formula, symmetry, case, functional, result
chalcopyrite cadmium germanium arsenide (1 1 0), I-42d, film thickness 12.6 Å, DFT-PBEsol, mean distance to the closest neighbouring atom 2.470 Å; z_max − z_min of the slab's atomic positions 11.53 Å; closest atom–atom distance 2.340 Å
A-type scandium oxide (10-11), -, film thickness 10.3 Å, DFT-PBEsol, mean distance to the closest neighbouring atom 1.973 Å; z_max − z_min of the slab's atomic positions 9.675 Å; closest atom–atom distance 1.887 Å
MnTiI6, R3, "sheet, 1 layer", rev-vdW-DF2, mean distance to the closest neighbouring atom 2.770 Å; out-of-plane distance between the outermost atoms 3.216 Å; cell parameter a 7.015 Å
Zr4CN, Cmmm, "(010) surface, 3.8 Å film", DFT-PBEsol, mean distance to the closest neighbouring atom 2.218 Å; z_max − z_min of the slab's atomic positions 2.903 Å; closest atom–atom distance 2.206 Å
thortveitite-type Mg2As2O7, C2/m, "(110) surface, 5.2 Å film", DFT-PBE, mean distance to the closest neighbouring atom 1.761 Å; z_max − z_min of the slab's atomic positions 4.273 Å; closest atom–atom distance 1.686 Å
wurtzite MgSe, P63mc, "(11-20) surface, 6.3 Å film", DFT-r2SCAN, mean distance to the closest neighbouring atom 2.515 Å; z_max − z_min of the slab's atomic positions 4.450 Å; closest atom–atom distance 2.491 Å
tetragonal CrAu4 (1 1 0), I4/m, film thickness 4.6 Å, DFT-PBE, mean distance to the closest neighbouring atom 2.759 Å; z_max − z_min of the slab's atomic positions 3.317 Å; closest atom–atom distance 2.743 Å
dhcp cobalt (0001), -, film thickness 9.9 Å, DFT-PBEsol, mean distance to the closest neighbouring atom 2.427 Å; z_max − z_min of the slab's atomic positions 7.938 Å; closest atom–atom distance 2.418 Å
B1 lutetium nitride (0 0 1), -, film thickness 9.5 Å, DFT-PBE, mean distance to the closest neighbouring atom 2.292 Å; z_max − z_min of the slab's atomic positions 7.003 Å; closest atom–atom distance 2.290 Å
trigonal CoNi2 (0001), P-3m1, film thickness 6.0 Å, DFT-PBEsol, mean distance to the closest neighbouring atom 2.418 Å; z_max − z_min of the slab's atomic positions 3.925 Å; closest atom–atom distance 2.418 Å
NiAs-type chromium antimonide (10-10), -, film thickness 7.0 Å, DFT-PBE, mean distance to the closest neighbouring atom 2.713 Å; z_max − z_min of the slab's atomic positions 5.753 Å; closest atom–atom distance 2.708 Å
orthorhombic CdMnS2 (1 0 0), Pmn21, film thickness 8.2 Å, DFT-PBE, mean distance to the closest neighbouring atom 2.400 Å; z_max − z_min of the slab's atomic positions 6.595 Å; closest atom–atom distance 2.332 Å